r2SCAN+rVV10 predicts that MnRh2Al [#225] has a total magnetic moment per atom of 1.08 μ_B/atom. LDA gives CrAl3 [#139] a total magnetic moment per atom of 0.00 μ_B/atom. rVV10+SOC gives CuBrCl [P21/m] (remark: doubtful) a total magnetic moment per atom of 0.08 μ_B/atom. HSE predicts that CeSH [#194] has a total magnetic moment per atom of 0.33 μ_B/atom. TM predicts that MnNbAl [#194] has a total magnetic moment per atom of 0.77 μ_B/atom. As measured, MnB2 (AlB2 type, P6/mmm) has a saturation moment per atom of 0.0833 μB (bulk magnetic measurements). r²SCAN gives manganese diboride (MnB2) [#65] (remark: not the ground state) a total magnetic moment per atom of 0.96 μ_B/atom. OFR2 predicts that MoTeS4 [P2/m] has a total magnetic moment per atom of 0.33 μ_B/atom. r²SCAN predicts that MnNi5 [Cmmm] has a total magnetic moment per atom of 1.17 μ_B/atom. GGA-PBEsol predicts that MnCo2Pd [P4mm] (at 3 GPa) has a total magnetic moment per atom of 1.80 μ_B/atom. HISS predicts that WPt2Co [#65] has a total magnetic moment per atom of 0.61 μ_B/atom. WC predicts that SrMnGe [#129] (uniaxial strain ε = -1% along [001]) has a total magnetic moment per atom of 0.72 μ_B/atom. rVV10 predicts that CdI2-type vanadium diiodide [#164] ([1-100] axis strained by +3%, remaining dimensions unchanged) has a total magnetic moment per atom of 1.00 μ_B/atom.